Calculated properties

zero-bias MIM junction of FE Hf0.5Zr0.5O2(111) (Pca2_1) with Ru(0001) on both sides, 6 cation planes thick, ordered alloy, hcp Ru strained to fit the film, abrupt single-domain model, polarization counted from cubic fluorite, with In in place of all the outermost cations and 1/2 O removed for each outermost cation at its top interface, polarized toward the top interface, at the interface that the polarization points away from; r2SCAN+rVV10 (remark: not checked against measurements); interlayer spacing between the last cation layer of the film and the first electrode layer 2.91 Å; first-layer buckling of the electrode 0.17 Å; areal charge density σ of the nearer electrode half from Bader analysis 1.58 e/nm²; mean QTAIM charge of the outermost O atoms in the film -1.24 e; maximum vertical offset Δz of the film's O from its outermost cations (positive toward the electrode) 1.01 Å
shorted capacitor of wurtzite Al0.67Sc0.33N (0001) on Pt(111) and under W-ended WN(0001), 8 cation planes thick, ordered alloy with zigzag chains of the rarer cation, fcc Pt and NiAs-type WN strained to fit the film, abrupt single-domain model, polarized away from the top interface, at the interface that the polarization points toward; r2SCAN+rVV10 (remark: not checked against measurements); interlayer spacing between the last cation layer of the film and the first electrode layer 2.41 Å; first-layer buckling of the electrode 0.10 Å; areal charge density σ of the nearer electrode half from Bader analysis -5.54 e/nm²; mean QTAIM charge of the outermost N atoms in the film -2.18 e; maximum vertical offset Δz of the film's N from its outermost cations (positive toward the electrode) -0.50 Å
zero-bias junction of FE Hf0.5Zr0.5O2(001) (Pca2_1) with O-terminated RuO2(100) on both sides, 8 cation planes thick, ordered alloy, rutile RuO2 strained to fit the film, abrupt single-domain model, polarization counted from cubic fluorite, with 1/2 O removed and 1/2 N added for each outermost cation at its top interface, polarized away from the top interface, at the interface that the polarization points toward; r2SCAN+rVV10 (remark: not checked against measurements; an electrode reconstructed; the film reconstructed here); interlayer spacing between the last cation layer of the film and the first electrode layer 1.47 Å; first-layer buckling of the electrode 0.54 Å; areal charge density σ of the nearer electrode half from Bader analysis -2.44 e/nm²; mean QTAIM charge of the outermost O atoms in the film -1.15 e; maximum vertical offset Δz of the film's O from its outermost cations (positive toward the electrode) 1.25 Å
zero-bias MIM junction of FE HfO2(001) (Pca2_1) with W(110) on both sides, 8 cation planes thick, bcc W strained to fit the film, abrupt single-domain model, polarization counted from cubic fluorite, with 1 O removed for each outermost cation at its top interface, polarized toward the top interface, at the interface that the polarization points away from; r2SCAN+rVV10 (remark: not checked against measurements); interlayer spacing between the last cation layer of the film and the first electrode layer 2.75 Å; first-layer buckling of the electrode 0.25 Å; areal charge density σ of the nearer electrode half from Bader analysis 2.92 e/nm²; mean QTAIM charge of the outermost O atoms in the film -1.26 e; maximum vertical offset Δz of the film's O from its outermost cations (positive toward the electrode) 1.44 Å
a shorted capacitor of wurtzite Zn0.67Mg0.33O (0001) between Si-ended CoSi2(111) electrodes, 8 cation planes thick, ordered alloy with zigzag chains of the rarer cation, fluorite-type CoSi2 strained to fit the film, single domain, at the interface that the polarization points away from; r2SCAN+rVV10 (remark: not checked against measurements; an electrode reconstructed; an interface reacted); interlayer spacing between the last cation layer of the film and the first electrode layer 2.35 Å; first-layer buckling of the electrode 0.57 Å; areal charge density σ of the nearer electrode half from Bader analysis 6.21 e/nm²; mean QTAIM charge of the outermost O atoms in the film -1.52 e; maximum vertical offset Δz of the film's O from its outermost cations (positive toward the electrode) 1.50 Å
zero-bias junction of FE Hf0.5Zr0.5O2(001) (Pca2_1) with Ti-terminated TiN(111) on both sides, 8 cation planes thick, ordered alloy, rock-salt TiN strained to fit the film, abrupt single-domain model, polarization counted from cubic fluorite, with 1/2 O removed and 1/2 F added for each outermost cation at its top interface, polarized toward the top interface, at the interface that the polarization points toward; r2SCAN+rVV10 (remark: not checked against measurements; the film reconstructed here); interlayer spacing between the last cation layer of the film and the first electrode layer 2.59 Å; first-layer buckling of the electrode 0.17 Å; areal charge density σ of the nearer electrode half from Bader analysis 3.79 e/nm²; mean QTAIM charge of the outermost F atoms in the film -0.83 e; mean QTAIM charge of the outermost O atoms in the film -1.43 e; maximum vertical offset Δz of the film's F from its outermost cations (positive toward the electrode) 0.70 Å
shorted parallel-plate capacitor made of (0001)-oriented WZ Al0.67Sc0.33N and (111)-oriented, titanium-terminated TiN electrodes, 8 cation planes thick, ordered alloy with zigzag chains of the rarer cation, rock-salt TiN strained to fit the film, abrupt single-domain model, with Hf in place of all the outermost cations at its top interface, polarized toward the top interface, at the interface that the polarization points toward; r2SCAN+rVV10 (remark: not checked against measurements; the electrode is strained by up to 5.6%; the film reconstructed here); interlayer spacing between the last cation layer of the film and the first electrode layer 2.66 Å; first-layer buckling of the electrode 0.05 Å; areal charge density σ of the nearer electrode half from Bader analysis 2.77 e/nm²; mean QTAIM charge of the outermost N atoms in the film -1.85 e; maximum vertical offset Δz of the film's N from its outermost cations (positive toward the electrode) 1.25 Å
zero-bias MIM junction of FE Hf0.5Zr0.5O2(001) (Pca2_1) with Mo(110) on both sides, 8 cation planes thick, ordered alloy, bcc Mo strained to fit the film, abrupt single-domain model, polarization counted from cubic fluorite, with V in place of all the outermost cations and 1/2 O added for each outermost cation at its top interface, polarized away from the top interface, at the interface that the polarization points toward; r2SCAN+rVV10 (remark: not checked against measurements; the film reconstructed here); interlayer spacing between the last cation layer of the film and the first electrode layer 2.58 Å; first-layer buckling of the electrode 0.30 Å; areal charge density σ of the nearer electrode half from Bader analysis 0.47 e/nm²; mean QTAIM charge of the outermost O atoms in the film -1.26 e; maximum vertical offset Δz of the film's O from its outermost cations (positive toward the electrode) 1.11 Å
short-circuited Pt(111)/wurtzite AlN(0001)/Pt(111) capacitor, 8 cation planes thick, fcc Pt strained to fit the film, abrupt single-domain model, with 1/3 N added for each outermost cation at its top interface, polarized away from the top interface, at the interface that the polarization points toward; r2SCAN+rVV10 (remark: not checked against measurements; an electrode reconstructed); interlayer spacing between the last cation layer of the film and the first electrode layer 2.34 Å; first-layer buckling of the electrode 0.13 Å; areal charge density σ of the nearer electrode half from Bader analysis -7.04 e/nm²; mean QTAIM charge of the outermost N atoms in the film -2.35 e; maximum vertical offset Δz of the film's N from its outermost cations (positive toward the electrode) -0.64 Å
zero-bias MIM junction of FE Hf0.5Zr0.5O2(001) (Pca2_1) with W(110) on both sides, 8 cation planes thick, ordered alloy, bcc W strained to fit the film, abrupt single-domain model, polarization counted from cubic fluorite, with Sr in place of all the outermost cations and 1 O removed for each outermost cation at its top interface, polarized away from the top interface, at the interface that the polarization points away from; r2SCAN+rVV10 (remark: not checked against measurements; the film reconstructed here); interlayer spacing between the last cation layer of the film and the first electrode layer 3.12 Å; first-layer buckling of the electrode 0.46 Å; areal charge density σ of the nearer electrode half from Bader analysis 1.67 e/nm²
zero-bias MIM junction of FE ZrO2(001) (Pca2_1) with W(110) on both sides, 8 cation planes thick, bcc W strained to fit the film, abrupt single-domain model, polarization counted from cubic fluorite, with 1 O removed for each outermost cation at its top interface, polarized away from the top interface, at the interface that the polarization points toward; r2SCAN+rVV10 (remark: not checked against measurements); interlayer spacing between the last cation layer of the film and the first electrode layer 2.54 Å; first-layer buckling of the electrode 0.34 Å; areal charge density σ of the nearer electrode half from Bader analysis -0.07 e/nm²; mean QTAIM charge of the outermost O atoms in the film -1.26 e; maximum vertical offset Δz of the film's O from its outermost cations (positive toward the electrode) 0.91 Å
short-circuited V(001)/KNbO3(001)/V(001) capacitor with a tetragonal P4mm film, 16 cation planes thick, ending in NbO2 below and KO above, bcc V strained to fit the film, abrupt single-domain model, polarized away from the top interface, reached by spontaneous reversal from the opposite polarity, at the interface that the polarization points toward; r2SCAN+rVV10 (remark: not checked against measurements; the electrode is strained by up to 5.8%); interlayer spacing between the last cation layer of the film and the first electrode layer 1.92 Å; first-layer buckling of the electrode 0.00 Å; areal charge density σ of the nearer electrode half from Bader analysis 4.06 e/nm²; mean QTAIM charge of the outermost O atoms in the film -1.26 e; maximum vertical offset Δz of the film's O from its outermost cations (positive toward the electrode) -0.04 Å
a shorted capacitor of polar (Pca21) Hf0.5Zr0.5O2 (001) on Ti-ended TiN(111) and under Pd(111), 8 cation planes thick, ordered alloy, rock-salt TiN and fcc Pd strained to fit the film, abrupt single-domain model, polarization counted from cubic fluorite, polarized toward the top interface, at the interface that the polarization points toward; r2SCAN+rVV10 (remark: not checked against measurements; the top electrode is strained by up to 5.4%; the film reconstructed here); interlayer spacing between the last cation layer of the film and the first electrode layer 2.37 Å; first-layer buckling of the electrode 0.06 Å; areal charge density σ of the nearer electrode half from Bader analysis -2.67 e/nm²; mean QTAIM charge of the outermost O atoms in the film -1.24 e; maximum vertical offset Δz of the film's O from its outermost cations (positive toward the electrode) 0.11 Å
short-circuited Cr(001)/PbTiO3(001)/Cr(001) capacitor with a tetragonal P4mm film, 16 cation planes thick, ending in TiO2 below and PbO above, bcc Cr strained to fit the film, abrupt single-domain model, polarized toward the top interface, at the interface that the polarization points toward; r2SCAN+rVV10 (remark: not checked against measurements); interlayer spacing between the last cation layer of the film and the first electrode layer 2.27 Å; first-layer buckling of the electrode 0.63 Å; areal charge density σ of the nearer electrode half from Bader analysis 1.85 e/nm²; mean QTAIM charge of the outermost O atoms in the film -1.25 e; maximum vertical offset Δz of the film's O from its outermost cations (positive toward the electrode) -0.02 Å
slab of Pca2_1 Hf0.5Zr0.5O2(111) in contact on both sides with the (111) surface of short-circuited platinum electrodes, 6 cation planes thick, ordered alloy, fcc Pt strained to fit the film, abrupt single-domain model, polarization counted from cubic fluorite, with Nb in place of all the outermost cations and 1/2 O added for each outermost cation at its top interface, polarized toward the top interface, at the interface that the polarization points toward; r2SCAN+rVV10 (remark: not checked against measurements; an electrode reconstructed; the film became distorted at an interface; the film reconstructed here); interlayer spacing between the last cation layer of the film and the first electrode layer 2.87 Å; first-layer buckling of the electrode 0.42 Å; areal charge density σ of the nearer electrode half from Bader analysis -0.13 e/nm²; mean QTAIM charge of the outermost O atoms in the film -1.12 e; maximum vertical offset Δz of the film's O from its outermost cations (positive toward the electrode) 1.03 Å
a shorted capacitor of polar (Pca21) Hf0.5Zr0.5O2 (001) between RuAl(110) electrodes, 8 cation planes thick, ordered alloy, CsCl-type RuAl strained to fit the film, abrupt single-domain model, polarization counted from cubic fluorite, with 1/2 F added for each outermost cation at its top interface, polarized away from the top interface, at the interface that the polarization points toward; r2SCAN+rVV10 (remark: not checked against measurements; the film reconstructed here); interlayer spacing between the last cation layer of the film and the first electrode layer 2.42 Å; first-layer buckling of the electrode 0.51 Å; areal charge density σ of the nearer electrode half from Bader analysis 0.25 e/nm²; mean QTAIM charge of the outermost O atoms in the film -1.38 e; maximum vertical offset Δz of the film's O from its outermost cations (positive toward the electrode) 0.90 Å
zero-bias MIM junction of FE HfO2(001) (Pca2_1) with Mo(110) on both sides, 8 cation planes thick, bcc Mo strained to fit the film, abrupt single-domain model, polarization counted from cubic fluorite, with 1 O removed for each outermost cation at its top interface, polarized away from the top interface, at the interface that the polarization points away from; r2SCAN+rVV10 (remark: not checked against measurements); interlayer spacing between the last cation layer of the film and the first electrode layer 2.58 Å; first-layer buckling of the electrode 0.17 Å; areal charge density σ of the nearer electrode half from Bader analysis -3.48 e/nm²
shorted capacitor of wurtzite Al0.67Sc0.33N (0001) between a molybdenum (110) bottom electrode and an aluminum (111) top electrode, 8 cation planes thick, ordered alloy with zigzag chains of the rarer cation, bcc Mo and fcc Al strained to fit the film, abrupt single-domain model, polarized toward the top interface, at the interface that the polarization points toward; r2SCAN+rVV10 (remark: not checked against measurements); interlayer spacing between the last cation layer of the film and the first electrode layer 2.69 Å; first-layer buckling of the electrode 0.05 Å; areal charge density σ of the nearer electrode half from Bader analysis -3.01 e/nm²; mean QTAIM charge of the outermost N atoms in the film -2.24 e; maximum vertical offset Δz of the film's N from its outermost cations (positive toward the electrode) -0.51 Å